DFT results

formula  space group  case  method  remark  result
gas-phase reaction BH2I → BHI + H  -  -  PBE0-D3(BJ)  -  B-H distance to the leaving ligand in the reactant 1.187 Å; total Wiberg-Mayer bond order to the leaving ligand 0.98; relaxed force constant of the bond that breaks 392 N/m; Bader charge on the leaving ligand in the reactant -0.62 e; electronic dissociation energy to unrelaxed fragments 441 kJ/mol
4H-SiC (P63mc) with Al on 6.25% of the C sites (3.0×10²¹ cm⁻³)  -  periodic array of neutral dopants, site beside 4 Si (hexagonal), at the undoped r2SCAN lattice, site symmetry 3m, no spin-orbit coupling  LAK on r2SCAN geometries  not checked against measurements; another form is close in energy, and other methods may prefer it  computed mean energy of the second-lowest minority-spin impurity band in the gap (above the valence band edge) 1.59 eV; computed bottom of the second-lowest minority-spin impurity band in the gap (above the valence band edge) 1.08 eV; computed top of the second-lowest minority-spin impurity band in the gap (above the valence band edge) 2.87 eV; filling of the second-lowest minority-spin impurity band in the gap 85 %; share on Al of the second-lowest minority-spin impurity band in the gap 23 %; share on Al's neighbors of the second-lowest minority-spin impurity band in the gap 34 %
isolated system of one neutral argon atom and one neutral cesium atom  -  lowest electronic state identified  scalar-relativistic r2SCAN  -  highest occupied orbital energy (2 Å apart) -2.22 eV; highest occupied orbital energy (2.2 Å apart) -2.18 eV; highest occupied orbital energy (2.4 Å apart) -2.16 eV; highest occupied orbital energy (2.6 Å apart) -2.16 eV; highest occupied orbital energy (2.8 Å apart) -2.17 eV; highest occupied orbital energy (3 Å apart) -2.18 eV
(001)-(2×1) surface of Si, clean away from the reaction site  -  reaction PH2* → PH* + H* (decomposition of an adsorbed fragment; the group's H moves to a surface Si atom that is two bonds from its site, and its P atom bonds to a surface Si atom that is two bonds from its site) at the two atoms of one dimer (Si-PH2 and Si-H), periodic surface cell, 2.36 nm²  RPBE//r2SCAN+rVV10  not checked against measurements; a bare dimer is flat rather than buckled in some state  reaction energy (to the product, at the best site found) -0.48 eV
O vacancy near the interface of SiO$_{2}$ on the polar faces of GaN  -  3.6 Å into amorphous SiO$_{2}$ from interface 1 (Ga face, (0001), of GaN), site bonded to 2 Si  HISS  one site in one model; a metastable level in HSE06; a nearby site is lower; a lower state of another sort isn't counted; not converged with the cell's size; the same calculation in HSE06 missed its lab check  transition level above valence band of GaN (+2/+1) 3.02 eV
low quartz (SiO$_{2}$)  -  (P$_{Si}$–F$_{O}$) defect complex, charge 0, C1 symmetry, atom: the defect's P, with 3 O as neighbours  DFT (r2SCAN)  -  on-site force constant (stiffest axis, with all other atoms held) 37.5 eV/Å²; on-site force constant (middle axis, with all other atoms held) 32.9 eV/Å²; on-site force constant (softest axis, with all other atoms held) 31.5 eV/Å²
single P adatom on monolayer MoS$_{2}$  -  -  r2SCAN+rVV10  this method missed its lab check on barriers  hopping diffusion barrier in the easiest direction 0.608 eV
gas-phase dissociative attachment (e + SiH$_{2}$(C$_{2}$H$_{4}$) → C$_{2}$H$_{4}$ + SiH$_{2}$⁻)  -  -  ωB97M-V//ωB97X-D3(BJ)  not checked against measurements  thermochemical threshold energy at 0 K 0.90 eV
seventh transition state in the aqueous cleavage of the Si-N bond of Si(NHSiH3)F2-NHSiH3 (a cluster model of silicon nitride) by water (helped by H3PO4)  -  3 further explicit waters, etchant at 1 mol/L, associative path; at this point: H transfer  B3LYP-D4/C-PCM  -  Si-N distance (bond to the leaving group) 1.858 Å; magnitude of the imaginary frequency 1017 cm-1
the reaction SiH3* → SiH2* + H* on Si-terminated C49-TiSi2(021) (axes a < c < b)  -  -  optB88-vdW//rev-vdW-DF2  the same calculation in rev-vdW-DF2 missed its lab check  activation barrier from the adsorbed reactant 0.58 eV
am-InGaZnO$_{4}$  -  O atom (bonded to 1 In, 1 Ga and 2 Zn; 3.00 Å from the defect) at an O vacancy (charge 0; the missing O was bonded to 1 In, 2 Ga and 1 Zn; nearest metals In at 1.6 Å, Zn at 2.0 Å, Ga at 2.3 Å, Ga at 2.5 Å and Ga at 2.8 Å)  LAK on r2SCAN geometries  such values missed their lab check; a learned potential made the glass  quadrupole coupling C_Q of ¹⁷O 2.48 MHz
o-HfO$_{2}$  Pca2$_{1}$, No. 29  (Va$_{O}$–Si$_{Hf}$) defect complex, minimum-energy configuration at every charge state  hybrid DFT (HSE06)  the supercell may bias an open shell's anisotropy; its two charges lie on unlike sites or axes; not checked against measurements  transition level above the valence band top at a hydrostatic volume change of -1.5% (+1/0) 4.491 eV; transition level above the valence band top at -2% biaxial strain in the (001) plane (+1/0) 4.366 eV; transition level above the valence band top at -1% strain under uniaxial stress along [100] (+1/0) 4.274 eV; transition level above the valence band top at +1% strain under uniaxial stress along [100] (+1/0) 4.280 eV
an O vacancy near the interface of amorphous Al2O3 on amorphous SiO2  -  0.1 Å into the amorphous SiO2 from interface 2, at a site bonded to 1 Al + 1 Si  hybrid DFT (HSE06)  one site in one model  net spin moment (charge state 0) 0.00 μB; shortest distance across the vacancy, Si-Al (charge state 0) 2.55 Å
gas-phase ligand exchange between RhCl(CO)$_{2}$ and AlH(CH$_{3}$)$_{2}$ to form RhH(CO)$_{2}$ and Al(CH$_{3}$)$_{2}$Cl  -  -  transition-state theory with Eckart tunneling on PBE0-D3(BJ)//ωB97X-D3(BJ)  not checked against measurements; in ωB97M-V at 300 °C it's limited by collisions, so only an upper bound; overstated, as the saddle lies below the reactants; the pair may be trapped as a complex  log10 of the rate constant in cm³ molecule⁻¹ s⁻¹ (100 °C, high-pressure limit) -9.5; log10 of the rate constant in cm³ molecule⁻¹ s⁻¹ (200 °C, high-pressure limit) -9.4; log10 of the rate constant in cm³ molecule⁻¹ s⁻¹ (300 °C, high-pressure limit) -9.4; log10 of the rate constant in cm³ molecule⁻¹ s⁻¹ (400 °C, high-pressure limit) -9.4
tetragonal (P42/nmc) Hf0.5Zr0.5O2 with Ga on 3.12% of the cation sites and Ta on 3.12% of the cation sites  -  stress-free, one quasi-random Hf15Zr15GaTaO64 cell  DFT (LDA)  not checked against measurements  mean optical permittivity 5.41
dissociation of adsorbed Al(C$_{2}$H$_{5}$)$_{2}$I into adsorbed Al(C$_{2}$H$_{5}$)$_{2}$ and I on the Al/Sc-terminated Al$_{3}$Sc(111) surface  -  -  harmonic transition-state theory on RPBE//rev-vdW-DF2  an adsorbate has partly split; no saddle, as the path falls straight to the products  log10 of the forward rate constant in s⁻¹ (200 °C) 11.9; log10 of the forward rate constant in s⁻¹ (300 °C) 12.0; log10 of the forward rate constant in s⁻¹ (400 °C) 12.0
gaseous AlCl2(hfac)  -  name: dichloro(hexafluoroacetylacetonato)aluminium  ωB97M-V without VV10//ωB97X-D3(BJ)  not checked against measurements  mean static electronic polarizability 17.9 Å³
amorphous In-Ga-Zn oxide (In:Ga:Zn = 1:2:1)  -  O atom (of a hydroxyl; neighbours Ga at 2.03 Å (which has 5 O), Ga at 2.05 Å (5 O), Zn at 2.22 Å (5 O); H at 0.981 Å; 0.98 Å from the defect) at interstitial H (charge +1; as a hydroxyl; nearest metals Ga at 2.4 Å, Ga at 2.4 Å, Zn at 2.4 Å, Ga at 2.7 Å and Zn at 2.9 Å)  LAK on r2SCAN geometries  such values missed their lab check; a learned potential made the glass  quadrupole coupling C_Q of ¹⁷O -5.55 MHz; field-gradient asymmetry η 0.63
ordered Hf$_{0.5}$Zr$_{0.5}$O$_{2}$  Pc, No. 7  Va$_{O}$ defect, O site, 2 Hf + 1 Zr neighbours at a mean 2.11 Å, net moment 0 μB at charge +2 and 1 μB at charge +1  DFT (r2SCAN)  the host also self-traps holes; such energies were too low in their lab check  vertical emission energy if radiative (hole capture at charge +1) 1.85 eV; vertical photoionization energy (hole release from charge +2) 4.03 eV
amorphous multicomponent oxide with In, Ga and Zn cations in a mole ratio of 4:2:3  -  Zn atom (bonded to 4 O; 2.66 Å from the defect) at an O vacancy holding one H (charge -1; as H on metal; the missing O was bonded to 2 In and 1 Ga; nearest metals Ga at 1.7 Å, In at 2.1 Å, Zn at 2.7 Å, In at 3.4 Å and Zn at 3.5 Å)  DFT (r2SCAN)  such values missed their lab check; a learned potential made the glass; it may ionize in a larger cell; metals trap two of the electrons, and in HSE06 such forms are almost never as stable as charge +1; includes a lasting rearrangement of the glass  quadrupole coupling C_Q of ⁶⁷Zn 23.7 MHz; field-gradient asymmetry η 0.63
indium-vacancy–hydrogen complex near the interface of an amorphous HfO$_{2}$ film on amorphous In$_{2}$O$_{3}$  -  within non-crystalline In$_{2}$O$_{3}$, 3.0 Å from interface no. 1  DFT (r2SCAN)  one site in one model; includes a wider rearrangement of the stack; not checked against measurements  binding energy (positive if bound) relative to a free H atom (charge +1 before and after) 4.04 eV; binding energy (positive if bound) relative to a free H atom (charge 0 before and after) 5.37 eV; binding energy (positive if bound) relative to a free H atom (charge -1 before and after) 5.86 eV; binding energy (positive if bound) relative to a free H atom (charge -2 before and after) 7.29 eV; binding energy (positive if bound) relative to a free H atom (Fermi level at the VBM of amorphous In2O3) 4.94 eV; binding energy (positive if bound) relative to a free H atom (Fermi level at mid-gap of amorphous In2O3) 5.55 eV
monoclinic Ga$_{2}$O$_{3}$  -  C$_{O}$ defect, O site with 3 Ga ligands, mean bond length 1.91 Å, net spin moment 0 μB when the charge is +4 and 1 μB when it is +3, metastable geometry at charge +4  DFT (r2SCAN)  it has rearranged away from the named sites; one charge is never the lowest (negative U); an unsure charge correction; such values missed their lab check  relaxation energy (charge +4, from the geometry of charge +3) 1.46 eV; Huang Rhys factor (charge +4, from the geometry of charge +3) 38; effective phonon energy (charge +4, along the +4/+3 configuration coordinate) 33 meV; effective phonon energy (charge +3, along the +4/+3 configuration coordinate) 36 meV
β-Si3N4(0001) with 6.0 NH2 and 6.0 NH per nm²  -  etch step (*N)2(*NH)SiF + HF(g) + H2O(g) → (*N)2SiF2···*NH2 + H2O(g) (HF adding across the Si-N back bond (to *NH), with H2O as the proton's relay; biaxially strained by +4%), 1.62 nm² cell  r2SCAN+rVV10  not checked against measurements  co-adsorption energy of both molecules before reaction (negative if bound) -1.24 eV; reaction energy (from the separated reactants to the separated products) -0.07 eV; reaction energy (from the separated reactants to the adsorbed products, before desorption) -0.74 eV; desorption energy of the gaseous product 0.67 eV
CdI2-type HfS$_{2}$  -  C$_{i}$ defect  r2SCAN+rVV10 with HSE06 band edges  a lower state may be missing; a charge may not be stable  transition level above valence band (-1/-2) 1.08 eV; transition level below conduction band (-1/-2) 0.77 eV
bcc Mo Σ9 (114)[1$\bar{1}$0] symmetrical tilt grain boundary containing Ag  -  substitutional at Mo site, 2.37 solute atoms/nm²  LAK + Landauer transport  the same calculation in r2SCAN missed its lab check on pure metals' clean boundaries; may not be converged  specific resistance added to the clean boundary's 0.042 fΩ m²; specific resistance 1.00 fΩ m²; mean electron reflection probability 54.2 %; Landauer conductance per area 0.5420 ×10¹⁵ S/m²
an isolated pair of neutral Al and Ga atoms  -  lowest electronic state found, relative to the separate atoms  scalar-relativistic r2SCAN  not checked against measurements  interaction energy (0.5 Å apart) 795.2 eV; interaction energy (0.6 Å apart) 467.7 eV; interaction energy (0.7 Å apart) 275.8 eV; interaction energy (0.8 Å apart) 162.1 eV; interaction energy (0.9 Å apart) 98.59 eV; interaction energy (1 Å apart) 62.67 eV
MgO  Fm$\bar{3}$m, No. 225  F$_{O}$ defect, N$_{defect}$ = 1e20 cm^-3, charge state +1, free-carrier scattering omitted  r2SCAN + T-matrix and Boltzmann transport  this method missed its lab check on dopants that give free carriers; the defect's scattering is probably a little low  lattice thermal conductivity at 300 K (free paths limited by boundaries to 20 nm) 18.3 W/(m K); lattice thermal conductivity at 300 K (free paths limited by boundaries to 100 nm) 29.8 W/(m K); lattice thermal conductivity at 300 K (free paths limited by boundaries to 1000 nm) 40.6 W/(m K)
a regular Ga-O bond near the interface of amorphous Al2O3 on amorphous InGa3Zn2O8  -  0.9 Å into the amorphous InGa3Zn2O8 from interface 2, total charge 0, reaction: Ga-O + H2O → Ga-OH + H-O  hybrid DFT (HSE06)  one path at one site in one model; the reactants have a lower arrangement; not checked against measurements  forward barrier 0.16 eV; reaction energy (final less initial state) -0.67 eV
rocksalt-structured AlN with substitutional Y at a cation fraction of 8.33%  -  zero external stress, random alloy modelled by one Al$_{44}$Y$_{4}$N$_{48}$ SQS  DFT (r2SCAN)  the same calculation in HSE06 missed its lab check  computed band gap (counting any defect levels) 3.4 eV
elementary step CH$_{3}$CH$_{2}$OH* + * → CH$_{2}$CH$_{2}$OH* + H* on W(110)  -  -  harmonic transition-state theory on r2SCAN+rVV10//rev-vdW-DF2  the same calculation in rev-vdW-DF2 missed its lab check on barriers  log10 of the forward rate constant in s⁻¹ (200 °C) 6.5; log10 of the forward rate constant in s⁻¹ (300 °C) 7.4; log10 of the forward rate constant in s⁻¹ (400 °C) 8.0; log10 of the backward rate constant in s⁻¹ (300 °C, per site at unit coverages) 0.7; log10 of the reaction probability per collision from the gas (300 °C) -0.1
amorphous multicomponent oxide with In, Ga and Zn cations in a mole ratio of 3:1:1  -  quenched sample no. 3, free of defects  r2SCAN ΔSCF  such values missed their lab check; a learned potential made the glass  change in the mean binding-energy difference O 1s less In 3d (relative to crystalline In2O3) 0.03 eV; change in the mean binding-energy difference O 1s less Ga 2p (relative to crystalline β-Ga2O3) -0.43 eV; change in the mean binding-energy difference O 1s less Zn 2p (relative to crystalline ZnO) -0.46 eV
(111) surface of iridium with 25% of its fcc hollows occupied by oxygen in a 2×2 superstructure  -  Ta atom (in Cl4Ta; bonded to 4 Cl, and to O and 2 Ir of the surface) of reacted TaCl5 (split into Cl4Ta (on Ir and O) and Cl (on Ir)), areal coverage of 0.98 per square nanometer  RPBE ΔSCF on r2SCAN+rVV10 geometries  its lab check passed, but had no case like this; its calibration, in a metal, may not carry over; other products may be lower; less sure for a transition metal in a compound  core-level Ta 4f7/2 binding energy (from the Fermi level, calibrated to one measured line) 24.13 eV